Q: What does HSE06+D3 give for AtCl3 [No. 36] (sheared by +1.8% between the [100] and [001] axes) (remark: doubtful: it relaxed to a cell whose proportions differ from the given one's by over 8%; without LO-TO splitting)?
A: The highest Γ-point phonon frequency is 334 cm^-1.